First-principles data

CoRbAsO4 in R-3, No. 148 by r²SCAN+U shifted to the HSE06 gap -> E_onset (direct absorption, α = 1/μm) 4.29 eV, calculated energy difference ΔE (absorption onset minus band gap) 0.52 eV, E_onset (direct absorption, α = 10/μm) 5.64 eV, direct absorption coefficient at 589 nm 0.00 per μm, limiting efficiency of a 0.5-micrometre-thick solar cell based on the direct absorption spectrum 0.0 %